Simulation summary

crystal	space group	method	result
RuRh2Al3	P4/mmm	DFT-r2SCAN	volume-normalized absorption cross section of a small nanosphere in water (400–700 nm) 19 μm²/μm³; volume-normalized absorption cross section of a small nanosphere in water (700–1350 nm) 7.8 μm²/μm³
Fe5Mn3Ca5Sr3O24	#1	r²SCAN+U	volume per atom 10.9 Å³ per atom
C14H8N2	#14	r²SCAN+rVV10	m*_DOS (electrons) 3.1 m_e; effective density of states for electrons at T = 300 K 1.4e+20 per cm³; energy offset of the second conduction band from the first 0.03 eV; m_h 4.4 m_e; m*_DOS,h 3.7 m_e; effective valence band density of states (300 K) 1.8e+20 per cm³
C16H16ClNO3	#4	r²SCAN+rVV10	valence-band separation E_v1 − E_v2 0.00 eV